Calculated properties

PBE0-D3(BJ)/SMD//B3LYP-D4 with no outer waters gives the aqueous conversion of [Ni(HO2)(OH)(H2O)4] (octahedral, triplet, ligand bound by 1 O, protonated at O) to [Ni(HO2)(OH)(H2O)3] (square pyramidal, triplet, ligand bound by 1 O, protonated at O) (balanced by liquid water; ligand, in any protonation state: peroxide) (remark: not checked against measurements) a standard Gibbs energy change at 25 °C of 11.9 kJ mol⁻¹.

ωB97M-V/SMD//B3LYP-D4 with 12 explicit outer waters and a learned potential's vibrations predicts that the aqueous conversion of [Ga(C2H8N2)2(H2O)2]³⁺ (octahedral, singlet, ligand bound by 4 amine N) to [Ga(C2H8N2)(C2H9N2)(OH)(H2O)2]³⁺ (octahedral, singlet, ligand bound by 3 amine N, protonated at amine N) (balanced by liquid water; ligand, in any protonation state: ethylenediamine) (remark: not checked against measurements; unsure by about 10 kJ/mol) has a standard Gibbs energy change at 25 °C of 4.0 kJ mol⁻¹.

r2SCAN-D4/SMD//B3LYP-D4 with no outer waters gives the aqueous conversion of [Si(C7H5O3)(OH)3] (tetrahedral, singlet, ligand bound by 1 carboxyl O, protonated at phenolic O) to [Si(C7H4O3)(OH)2] (tetrahedral, singlet, ligand bound by 1 carboxyl O and 1 phenolic O) (balanced by liquid water; ligand, in any protonation state: salicylate) (remark: not checked against measurements) a standard Gibbs energy change at 25 °C of 15.3 kJ mol⁻¹.

r2SCAN-D4/SMD//B3LYP-D4 with no outer waters gives the aqueous conversion of [Zn(C2HO4)(H2O)4]⁺ (octahedral, singlet, ligand bound by 2 carboxyl O, protonated at carboxyl O) to [Zn(C2HO4)(H2O)5]⁺ (octahedral, singlet, ligand bound by 1 carboxyl O, protonated at carboxyl O) (balanced by liquid water; ligand, in any protonation state: oxalate) (remark: not checked against measurements) a standard Gibbs energy change at 25 °C of 4.3 kJ mol⁻¹.

PBE0-D3(BJ)/SMD//B3LYP-D4 with no outer waters predicts that the aqueous conversion of [Fe(NH3)4(H2O)2]²⁺ (octahedral, quintet) to [Fe(NH3)4(H2O)2]²⁺ (octahedral, singlet) (remark: not checked against measurements; a species may have a lower form) has a standard Gibbs energy change at 25 °C of 111.7 kJ mol⁻¹.

PBE0-D3(BJ)/SMD//B3LYP-D4 with no outer waters predicts that the aqueous conversion of [Zr(HPO4)(OH)3(H2O)2]⁻ (distorted octahedral, singlet, ligand bound by 1 phosphoryl O, protonated at phosphoryl O) to [Zr(HPO4)(OH)3(H2O)]⁻ (octahedral, singlet, ligand bound by 2 phosphoryl O, protonated at phosphoryl O) (balanced by liquid water; ligand, in any protonation state: phosphate) (remark: not checked against measurements) has a standard Gibbs energy change at 25 °C of 1.9 kJ mol⁻¹.

r2SCAN-D4/SMD//B3LYP-D4 with no outer waters gives the aqueous conversion of [Zr(NO2)(OH)3(H2O)2] (distorted octahedral, singlet, ligand bound by 1 O) to [Zr(NO2)(OH)3(H2O)] (octahedral, singlet, ligand bound by 2 O) (balanced by liquid water; ligand, in any protonation state: nitrite) (remark: not checked against measurements) a standard Gibbs energy change at 25 °C of 1.9 kJ mol⁻¹.

ωB97M-V/SMD//B3LYP-D4 with 12 explicit outer waters and a learned potential's vibrations gives the aqueous conversion of [Ge(C6H5O7)(OH)2(H2O)]⁻ (octahedral, singlet, ligand bound by 1 alcohol O and 2 carboxyl O, protonated at carboxyl O) to [Ge(C6H6O7)(OH)3]⁻ (trigonal bipyramidal, singlet, ligand bound by 1 alcohol O and 1 carboxyl O, protonated at carboxyl O ×2) (balanced by liquid water; ligand, in any protonation state: citrate) (remark: not checked against measurements; unsure by about 10 kJ/mol) a standard Gibbs energy change at 25 °C of 10.0 kJ mol⁻¹.